DFT results

Calculations on Al(CH3CH(CH2)CH3)(Me-amd) adsorbed on Al/Cu-terminated η2-CuAl(001) (axes b < c < a) (Me-amd: N,N'-dimethylacetamidinate) with rev-vdW-DF2 yield a d_min(Al–Cu), adsorbate Al to surface Cu of 2.42 Å, a shortest bond between an Al atom of the adsorbate and an Al atom of the surface of 2.89 Å, a d_min(N–Al), adsorbate N to surface Al of 1.98 Å, a d_min(C–Al), adsorbate C to surface Al of 2.08 Å, a maximum Al-C bond length within the adsorbate of 2.53 Å and a max. C-C bond length (adsorbate) of 1.54 Å.
Calculations on Al(iPr-amd)Cl adsorbed on Al/Cu-terminated θ-CuAl2(101) (iPr-amd: N,N'-diisopropylacetamidinate) with rev-vdW-DF2 yield a d_min(Al–Cu), adsorbate Al to surface Cu of 2.34 Å, a shortest bond between an Al atom of the adsorbate and an Al atom of the surface of 2.93 Å, a d_min(N–Al), adsorbate N to surface Al of 2.10 Å, an adsorbate Al–C bond length of 2.44 Å, a max. C-C bond length (adsorbate) of 1.53 Å and a maximum Al-N bond length within the adsorbate of 2.06 Å.